Crystal; System; Method; Remark; ⁷¹Ga quadrupole coupling constant (C_Q) [MHz]
am-Ga₂O₃; "Ga atom (bonded to 5 O; 3.51 Å from the defect) at an O vacancy (charge +2; the missing O was bonded to 3 Ga; nearest metals Ga at 2.4 Å, Ga at 2.5 Å, Ga at 2.6 Å, Ga at 3.5 Å and Ga at 3.5 Å)"; LAK on r2SCAN geometries; "such values missed their lab check; a learned potential made the glass; includes a lasting rearrangement of the glass"; 15.8